DFT results

| Formula | Symmetry | experimental value | Method | Result |
|---|---|---|---|---|
| DyPdSb | No. 186 | - | r²SCAN | electron occupation of the 5p subshell per antimony atom 3.7; centroid of the occupied Sb 5p PDOS (EF = 0) -3.76 eV |
| Ca3La2N4 | C2/m | - | r²SCAN | stiffness coefficient c46 9.9 GPa |
| C12H12N2O2S | No. 2 | - | r²SCAN+rVV10 | distance to the convex hull 172 meV/atom; cohesive energy (E_coh) 4.98 eV atom⁻¹; mass density 1.51 g cm⁻³ |
| Na2Pb2Se6U | No. 12 | - | r²SCAN+rVV10 | mean atomic volume 28.4 Å^3/atom |
| LiO3RbZn2 | No. 136 | - | r²SCAN | Vzz at the Rb nucleus -1.98 ×10²¹ V/m²; electric field gradient asymmetry η at the rubidium nucleus 0.33; magnitude of CQ(Rb) 6.39 MHz; maximum rubidium nuclear quadrupole resonance (NQR) frequency 3.25 MHz; Vzz at the Li nucleus -0.162 ×10²¹ V/m²; electric field gradient asymmetry η at the lithium nucleus 0.55 |
| Eu2PtSi3 | P6/mmm | - | r²SCAN | mean Bader atomic volume of europium 19.3 Å³; mean Bader atomic volume of platinum 27.7 Å³; mean Bader atomic volume of silicon 20.6 Å³ |
| S3TeY4 | No. 194 | - | r²SCAN | bulk modulus B 88 GPa |
| In2Te5 | C2/m | - | r²SCAN+rVV10 | centroid of the occupied Te 5p PDOS (E_VBM = 0) -2.40 eV |
| PtSe | R-3m | - | r²SCAN+rVV10 | mean atomic volume 19.6 Å^3/atom |
| NbGe2 | P6422 | formation enthalpy -87.1 kJ/mol (hexagonal, 298 K, derived from disproportionation temperature and thermodynamic data) | r²SCAN | enthalpy of formation -0.33 eV atom⁻¹ |
| Ga2Sc | No. 191 | - | r²SCAN | average Bader charge of Sc 1.41 e; average Bader charge of Ga -0.71 e |
| TiV4Mo | F-43m | - | r²SCAN | mean atomic volume 14.3 Å^3/atom |